formula & space group & functional & net spin moment [μB/atom] \\
\hline
RuNbB & Pmma & r2SCAN meta-GGA & 0.00 \\
Na4RuIr3Ge4 & P-42m & r²SCANh & 0.00 \\
ordered CdTe$_{0.25}$S$_{1.75}$ & R3 & r²SCAN+rVV10 & 0.00 \\
AlAu$_{2}$Sc & Fm$\bar{3}$m & revTPSS & 0.00 \\